PET-OMat-S (machine-learned potential) predicts that a Sb-on-In substitution (SbIn) (6-fold site) in In2GaSeS3 (P3m1, trigonal) (substituted fraction x = 1/8) (remark: doubtful: it includes the strain energy of another functional's geometry) has a substitutional energy of 1.03 eV.

DFT (PBEsol) predicts that a Re-on-Mo substitution (ReMo) in ordered W0.5Mo0.5S1.5Se0.5 (P3m1, trigonal) (substituted fraction x = 1/4) (remark: doubtful: it includes the strain energy of another functional's geometry) has a substitutional energy of 1.88 eV.

PET-OMat-S (machine-learned potential) predicts that a Hf-on-Sc substitution (HfSc) in C15 ScNi2 (substituted fraction x = 1/8) has a substitutional energy of 0.05 eV.

DFT-LDA predicts that Pb substituting for Li in ilmenite-type LiNbO3 (R-3) (1 in 8) (remark: doubtful: it includes the strain energy of another functional's geometry) has a substitutional energy of 4.29 eV.

DFT-LDA gives a Sn-on-P substitution (SnP) (site 1 of 3) in ordered GaP0.75As0.25 (R3m, rhombohedral) (substituted fraction x = 1/12) (remark: doubtful: it includes the strain energy of another functional's geometry) a substitutional energy of 2.01 eV.

DFT (PBE) predicts that Cd substituting for Ga (site 3 of 4) in Li2Ga2AlGe (P1) (1 in 8) (remark: doubtful: it includes the strain energy of another functional's geometry) has a substitutional energy of 0.55 eV.

DFT (PBEsol) predicts that a Ge-on-Si substitution (GeSi) (site 2 of 3) in Si5C (I-4m2, tetragonal) (substituted fraction x = 1/45) has a substitutional energy of 0.17 eV.

DFT (PBE) predicts that a Se-on-As substitution (SeAs) (site 1 of 2) in Al3P2As (P1, triclinic) (substituted fraction x = 1/4) has a substitutional energy of 0.34 eV.

SevenNet-l3i5 (machine-learned potential) predicts that a F-on-O substitution (FO) in cuprite (Cu2O) (substituted fraction x = 1/8) has a substitutional energy of 0.63 eV.

r2SCAN meta-GGA predicts that a W-on-Mo substitution (WMo) in C15 ZrMo2 (substituted fraction x = 1/16) (remark: doubtful: it includes the strain energy of another functional's geometry) has a substitutional energy of 0.01 eV.

DFT (PBE) gives a Sn-on-In substitution (SnIn) (6-fold site) in Ni2In3 (P-3m1, trigonal) (substituted fraction x = 1/18) a substitutional energy of -0.05 eV.

rev-vdW-DF2 gives a Hf-on-Sc substitution (HfSc) in LiSc2Ga2 (P4/mbm, tetragonal) (substituted fraction x = 1/12) (remark: doubtful: it includes the strain energy of another functional's geometry) a substitutional energy of 0.35 eV.